Simulation summary

formula & symmetry & method & result \\
\hline
ScNiSi & Pnma & r²SCAN & states at the Fermi level per eV per atom of its element (Sc 3d) 0.49; states at the Fermi level per eV per atom of its element (Ni 3d) 0.41; states at the Fermi level per eV per atom of its element (Si 3p) 0.30 \\
Co7Pt3 & C2/m & r²SCAN & states at the Fermi level per eV per atom of its element (Co 3d) 0.74; states at the Fermi level per eV per atom of its element (Pt 5d) 0.30 \\
La4SnBiN & Cmcm & r2SCAN+rVV10 & states at the Fermi level per eV per atom of its element (La 5d) 0.68; states at the Fermi level per eV per atom of its element (La 4f) 0.071; states at the Fermi level per eV per atom of its element (Sn 5s) 0.005; states at the Fermi level per eV per atom of its element (Sn 5p) 0.15; states at the Fermi level per eV per atom of its element (Bi 6s) 0.004; states at the Fermi level per eV per atom of its element (Bi 6p) 0.065 \\
AuBaSb2 & Cmcm, No. 63 & r2SCAN+rVV10 & states at the Fermi level per eV per atom of its element (Ba 5d) 0.19; states at the Fermi level per eV per atom of its element (Au 5d) 0.12; states at the Fermi level per eV per atom of its element (Sb 5s) 0.042; states at the Fermi level per eV per atom of its element (Sb 5p) 0.43 \\
NbRu3 & I4/mmm & r²SCAN & states at the Fermi level per eV per atom of its element (Nb 4d) 0.65; states at the Fermi level per eV per atom of its element (Ru 4d) 0.92 \\
Ni4LaCaGe4 & P4/mmm, No. 123 & r²SCAN & states at the Fermi level per eV per atom of its element (Ca 3d) 0.40; states at the Fermi level per eV per atom of its element (La 5d) 1.19; states at the Fermi level per eV per atom of its element (La 4f) 0.070; states at the Fermi level per eV per atom of its element (Ni 3d) 0.85; states at the Fermi level per eV per atom of its element (Ge 4s) 0.040; states at the Fermi level per eV per atom of its element (Ge 4p) 0.42 \\
AgPt8Ba3 & R3m, No. 160 & r²SCAN & states at the Fermi level per eV per atom of its element (Ba 5d) 0.33; states at the Fermi level per eV per atom of its element (Pt 5d) 0.58; states at the Fermi level per eV per atom of its element (Ag 4d) 0.023 \\
Au6MgBa12 & Im-3, No. 204 & r²SCAN & states at the Fermi level per eV per atom of its element (Ba 5d) 1.05; states at the Fermi level per eV per atom of its element (Au 5d) 0.035 \\